Calculated properties

Q: What does r2SCAN+rVV10 give for InSn3Te4 (space group P4/mmm, No. 123)?
A: The wavelength of the reflectance dip is 500 nm and the R_min at the reflectivity dip is 65 %.

Q: What does r²SCAN give for K2PbO3 (space group Pnma, No. 62)?
A: The distance between the nearest lead and oxygen atoms is 2.03 Å and the distance between the nearest potassium and oxygen atoms is 2.66 Å.